Computed values

Pb₃Si₅ [I4̄2m] by DFT-LDA → density of states within about 0.2 eV of the Fermi energy 0.050 states/eV per atom, VRH shear modulus G 34.44 GPa, VRH-averaged elastic modulus E 86.29 GPa, elastic modulus C11 90.77 GPa, elastic modulus C12 41.40 GPa, elastic modulus C13 42.28 GPa
SnNiAuPd [P3m1], fixed InAuNiSn cell by SCAN → density of states within about 0.2 eV of the Fermi energy 0.484 states/eV per atom, Fermi velocity averaged over the Fermi surface 4.847 10⁵ m/s
SnPdMg₄ [I422] by HSE12s+SOC → density of states within about 0.2 eV of the Fermi energy 0.371 states/eV per atom
W₃Al [P4/mmm] by HSE06 hybrid DFT → density of states within about 0.2 eV of the Fermi energy 0.529 states/eV per atom, Fermi velocity averaged over the Fermi surface 6.194 10⁵ m/s
GaZn₃Ti₂ [Pmm2], fixed Zr₂Zn₃Ga cell by vdW-DF3-opt2 → density of states within about 0.2 eV of the Fermi energy 0.741 states/eV per atom
GaZrSc₂O [P4/mmm] by DFT (PBEsol) → density of states within about 0.2 eV of the Fermi energy 0.687 states/eV per atom, VRH shear modulus G 60.68 GPa, VRH-averaged elastic modulus E 156.9 GPa, elastic modulus C11 226.2 GPa, elastic modulus C12 86.89 GPa, elastic modulus C13 71.65 GPa
CoNb₂ [I4/mcm], +3% equibiaxial strain in (110), other strain components zero by r2SCAN+rVV10 → density of states within about 0.2 eV of the Fermi energy 0.945 states/eV per atom, energy difference ΔE with respect to the unstrained lattice 36.73 meV/atom, mean in-plane normal stress in the tension-positive convention 11.89 GPa
SnNi₅ [Cmmm] by rev-vdW-DF2 → density of states within about 0.2 eV of the Fermi energy 1.432 states/eV per atom
Ba2AuCu2 [R-3m], on the lattice of Ba2RhCu2 by SOGGA → density of states within about 0.2 eV of the Fermi energy 0.762 states/eV per atom
Ge₂S₃Te [P3m1] by r2SCAN+rVV10+SOC → density of states within about 0.2 eV of the Fermi energy 0.337 states/eV per atom
CuNiSb₂ [P3̄m1], +2% isotropic strain within the (112̄0) plane by DFT (PBEsol) → density of states within about 0.2 eV of the Fermi energy 0.388 states/eV per atom, Fermi velocity averaged over the Fermi surface 7.219 10⁵ m/s, energy difference ΔE with respect to the unstrained lattice 7.043 meV/atom, mean in-plane normal stress in the tension-positive convention 2.979 GPa
HfZrN₂ [Pmmn] by LDA (VWN) → density of states within about 0.2 eV of the Fermi energy 0.307 states/eV per atom
Ni₄Nb [I4/m] by LDA (VWN) → density of states within about 0.2 eV of the Fermi energy 1.160 states/eV per atom
ZrNbSe4 [I-4m2] by DFT (PBEsol) → density of states within about 0.2 eV of the Fermi energy 0.392 states/eV per atom, VRH shear modulus G 45.18 GPa, VRH-averaged elastic modulus E 109.2 GPa, elastic modulus C11 234.9 GPa, elastic modulus C12 24.43 GPa, elastic modulus C13 13.26 GPa
SnTaF6 [Fm-3m] by r2SCAN meta-GGA → density of states within about 0.2 eV of the Fermi energy 1.560 states/eV per atom
Mn₂SrSb₂ [P3̄m1], -2% isotropic strain within the (0001) plane by AM05 (remark: not the ground state) → density of states within about 0.2 eV of the Fermi energy 1.227 states/eV per atom, spin polarisation near the Fermi level -53.00 %, largest on-site spin moment 3.072 μB
NiAs-type SnIr [P6₃/mmc], at 3 GPa by r2SCAN meta-GGA → density of states within about 0.2 eV of the Fermi energy 0.354 states/eV per atom, Fermi velocity averaged over the Fermi surface 8.554 10⁵ m/s
Cu₃BaO₄ [Cmmm], +1.5% uniaxial strain parallel to [001] by DFT (PBEsol) → density of states within about 0.2 eV of the Fermi energy 0.331 states/eV per atom, spin polarisation near the Fermi level 1.85 %, largest on-site spin moment 0.195 μB, energy difference ΔE with respect to the unstrained lattice 0.579 meV/atom, uniaxial stress (+ tensile, − compressive) 0.872 GPa
TiCrCN [R3m], at 7.5 GPa by OFR2 → density of states within about 0.2 eV of the Fermi energy 0.496 states/eV per atom, Fermi velocity averaged over the Fermi surface 3.451 10⁵ m/s, spin polarisation near the Fermi level 42.26 %, largest on-site spin moment 2.222 μB
Ru2HfGe2 [I4/mmm], on the lattice of Co2HfGe2 by HSE06 hybrid DFT → density of states within about 0.2 eV of the Fermi energy 0.450 states/eV per atom
Ti₂W₂Ta [I4/mmm], fixed TaW₂Mo₂ cell by LDA (VWN) → density of states within about 0.2 eV of the Fermi energy 1.304 states/eV per atom
Rh₂YCa [P4/mmm] by HSE03+SOC (remark: doubtful) → density of states within about 0.2 eV of the Fermi energy 0.364 states/eV per atom, Fermi velocity averaged over the Fermi surface 6.260 10⁵ m/s
CrB4 [Immm], -1.6% uniaxial strain along [100] by MVS → density of states within about 0.2 eV of the Fermi energy 0.086 states/eV per atom
Ag₂Ti₂C [R3̄m] by r2SCAN meta-GGA → density of states within about 0.2 eV of the Fermi energy 0.464 states/eV per atom, ħω_p (directional average) 2.054 eV, in-plane Drude plasma frequency 2.034 eV, c-axis unscreened plasma energy 2.093 eV, ⟨ρλ⟩ (orientational average) 30.10 10⁻¹⁶ Ω m², in-plane ρλ product 30.63 10⁻¹⁶ Ω m²